Q: What does r²SCAN give for orthorhombic BaFe₂OS₂ (space group Pmmn)?
A: The me*[100] is 4.1 m_0, the electron effective mass along c is 5.6 m_0 and the electron effective mass along the b axis is 15 m_0.